Simulation summary

We ran r2SCAN on HSE06 geometries on Cl on O's site next to Sr on Zr's site in monoclinic ZrO2 (space group P21/c) (charge -2, spin 1/2, on the O site with 3 Zr at a mean 2.09 Å, about C1 symmetry, nucleus: O with 4 Zr at 2.14 to 2.30 Å, 3.75 Å from the atom with the most spin) (remark: in a test radical the isotropic part was over 25% off the all-electron value) and found that its Fermi contact hyperfine coupling a_iso of ¹⁷O is -2.59 MHz and its axial component of the ¹⁷O hyperfine tensor, (A∥ − A_iso)/2 is -2.31 MHz.

When the point defect Hg_Hf in baddeleyite-type HfO2 (charge -3, spin 1/2, about C1 symmetry, nucleus: O with 3 Hf at 2.06 to 2.12 Å, 2.39 Å from the atom with the most spin) is calculated with hybrid DFT (HSE06) (remark: this charge is never the stable one), the Fermi contact hyperfine coupling a_iso of ¹⁷O is -99.8 MHz, the axial component of the ¹⁷O hyperfine tensor, (A∥ − A_iso)/2 is -7.41 MHz, the ¹⁷O quadrupole coupling constant is 0.53 MHz, the ηQ is 0.66, the spin-up minus spin-down electron count in the atom's Voronoi cell is 0.075 electrons and the s-orbital spin population in the atom's PAW sphere is 0.011 electrons.